Computed values

compound, space group, system, method, result
YTh5 intermetallic, "P-3m1, #164", -, LDA, area-weighted mean surface energy from the Wulff construction 1.23 J m-2; dominant facet family's share of the equilibrium crystal shape (ECS) area 40 %; ECS flatness 1.2; elongation of the equilibrium crystal shape 1; Wulff shape sphericity Ψ 0.92; nanoparticle formation energy (size 5 nm) 0.302 eV atom⁻¹
KSc28As24Te8, P-3m1, -, r2SCAN+rVV10, area-weighted mean surface energy from the Wulff construction 0.38 J m-2; dominant facet family's share of the equilibrium crystal shape (ECS) area 66 %; ECS flatness 4.57; elongation of the equilibrium crystal shape 1; Wulff shape sphericity Ψ 0.61; nanoparticle formation energy (size 5 nm) -1.402 eV atom⁻¹
plumbic oxide, "P2/m, #10", -, r2SCAN, area-weighted mean surface energy from the Wulff construction 0.46 J m-2; dominant facet family's share of the equilibrium crystal shape (ECS) area 53 %; ECS flatness 1.9; elongation of the equilibrium crystal shape 1.58; Wulff shape sphericity Ψ 0.75; nanoparticle formation energy (size 5 nm) -0.827 eV atom⁻¹
zirconium oxide (Zr4O3), "R-3m, #166", -, r2SCAN, area-weighted mean surface energy from the Wulff construction 0.51 J m-2; dominant facet family's share of the equilibrium crystal shape (ECS) area 68 %; ECS flatness 3.88; elongation of the equilibrium crystal shape 1; Wulff shape sphericity Ψ 0.66; nanoparticle formation energy (size 5 nm) -2.194 eV atom⁻¹
aluminium diboride, "P6/mmm, #191", face: (0 0 1), r2SCAN+rVV10, area-weighted mean surface energy from the Wulff construction 1.71 J m-2; dominant facet family's share of the equilibrium crystal shape (ECS) area 45 %; ECS flatness 1.46; elongation of the equilibrium crystal shape 1; Wulff shape sphericity Ψ 0.93; nanoparticle formation energy (size 5 nm) 0.063 eV atom⁻¹
NaNb6O5(BO3)2, "P-3m1, #164", face: (0 0 1), r2SCAN, area-weighted mean surface energy from the Wulff construction 0.53 J m-2; dominant facet family's share of the equilibrium crystal shape (ECS) area 75 %; ECS flatness 6.1; elongation of the equilibrium crystal shape 1; Wulff shape sphericity Ψ 0.56; area fraction of {0001} facets in the Wulff shape 75 %
niobium tungsten oxide (Nb2WO8), "Pmmn, #59", -, r2SCAN, area-weighted mean surface energy from the Wulff construction 0.72 J m-2; dominant facet family's share of the equilibrium crystal shape (ECS) area 40 %; ECS flatness 1.46; elongation of the equilibrium crystal shape 1.01; nanoparticle formation energy (size 5 nm) -2.580 eV atom⁻¹
BaReAsO7, "P21, #4", -, r2SCAN, area-weighted mean surface energy from the Wulff construction 0.40 J m-2; dominant facet family's share of the equilibrium crystal shape (ECS) area 33 %